Simulation summary

r2SCAN predicts that an added rhodium atom in borosilicate glass with B:Si = 4:15 (charge state q = -1, lowest-energy site per supercell, averaged over supercells) (remark: this method missed its lab check; the glass is a bond-switching model) has a distance from Rh to its nearest neighbor of 1.97 Å.
r2SCAN gives an extra Rh atom in densified amorphous SiO2 (charge state q = +1, lowest-energy site per supercell, averaged over supercells) (remark: this method missed its lab check; the glass is a bond-switching model) a distance from Rh to its nearest neighbor of 2.36 Å.